Computed values

| formula | space group | theory | energy relative to the composition-weighted average of BaBiO3 and BaSbO3 in their R-3 forms [meV atom⁻¹] |
|---|---|---|---|
| Ba2BiSbO6 | R-3, No. 148 | vdW-DF-C09 | -103.5 |